First-principles data

HfPdZn4 in P6/mmm by MACE-MPA-0 (machine-learned potential) (remark: without LO-TO splitting) -> highest Γ-point phonon frequency 214 cm-1
MgPO3 in R-3 by r2SCAN+D4 -> lowest ω_opt(Γ) (< 0 if imaginary) -316.3 cm-1, ε_∞ (isotropic average) 4.750, directionally averaged long-wavelength refractive index 2.179, birefringence Δn (n_e − n_o) -0.081
GeSi7 in P-4m2 by Tersoff (force field) -> V/N 20 A^3/atom
Ga4N3Sb in P3m1 by DFT-r2SCAN -> density of states within about 0.2 eV of the Fermi energy 0.117 states/eV per atom
YInGe2O7 in C2, +1% biaxial strain in the (001) plane by DFT-r2SCAN (remark: without LO-TO splitting) -> highest Γ-point phonon frequency 907 cm-1
Li3VSe2Te2 in Cmm2 by DFT-r2SCAN -> formation energy -0.9 eV atom⁻¹
rhombohedral V2O3, -3% equibiaxial strain in (10-10), other strain components zero by DFT-HSE06 -> magnetization M 0.8 μ_B/atom
Cd4HgSeTe4 in I-4, uniaxially strained by +2.4% along [110], zero transverse strain by DFT-PBEsol (remark: without LO-TO splitting) -> highest Γ-point phonon frequency 167 cm-1